gaseous SBr2⁻ (doublet, anion of: sulfur dibromide) was studied in ωB97X-D3(BJ), where its shortest distance from the central sulfur atom to a ligand bromine atom equals 2.397 angstrom, its longest S–Br distance from the central atom to a ligand equals 2.409 angstrom and its θ(Br–S–Br) equals 145 degrees.